- Nb3TeI7 in No. 156: rVV10 calculated smallest direct gap 0.425 eV
- TaCo3 in No. 139, (100)-oriented surface, 3.6 Å thin film: r²SCAN mean distance to the nearest neighbour 2.458 Å, distance between the film's outermost nuclei 2.135 Å, shortest distance between two atoms 2.429 Å
- CoAg2Cu in No. 160: PBEsol longitudinal speed of sound in a polycrystal 4.586 km/s, transverse speed of sound in a polycrystal 2.199 km/s, elastic Debye temperature 305.8 K
- magnesium indate in No. 74, Cu_Mg defect, substitution level 1/4: r2SCAN-L net spin moment of the cell 1.051 μB, largest spin moment on one atom 0.657 μB
- MoAl4 in Cm, Cu substituting for Mo (10-fold site), 1 in 6: PBEsol density of states within about 0.4 eV of the Fermi level 0.334 states/eV per atom
- magnesium carbodiimide in No. 122: r²SCAN calculated smallest direct gap 4.876 eV
- HfTa2MoC4 in No. 12: PBEsol (remark: without LO-TO splitting) highest zone-center phonon frequency 694 cm⁻¹
- Hf5Zr3In2Bi2 in Imm2: r²SCAN density 11.16 g/cm³, mean distance to the nearest neighbour 3.068 Å, lattice constant a 5.246 Å, lattice constant b 10.45 Å, lattice constant c 9.851 Å, mean distance from Hf to its 14 nearest neighbours 3.293 Å